Crystal	Symmetry	Method	Remark	Bulk elastic modulus [GPa]
SnGeSi8C10	R3m	PET-MAD-S 1.6 (machine-learned potential)	-	197
TiMoRu$_3$Ir$_3$	No. 99	MACE-MPA-0 (machine-learned potential)	-	299
HfSiC$_2$	No. 160	PET-OMat-S (machine-learned potential)	doubtful: the cell is unstable against strain in DFT	160
CdBe$_3$S$_2$Te$_2$	No. 35	SevenNet-0 (machine-learned potential)	-	56